With r2SCAN+rVV10, we obtain for the reaction Ga-O + H2S → Ga-SH + H-O of one molecule with one Ga-O bond in vitreous Ga₂O₃ (at one 1.85 Å bond picked as typical, with the attacked Ga bonded to 5 O, and the leaving O to 2 Ga at an angle of 126° to the bond, at the transition state) (remark: a learned potential made the glass; other bonds change too; the attacked bond doesn't fully break) a distance between the attacked Ga and the leaving O of 1.84 Å, a Ga(attacked)–S(molecule) distance of 3.14 Å, a distance between the S of the molecule and the transferred H of 1.43 Å and a distance between the leaving O and the transferred H of 1.50 Å.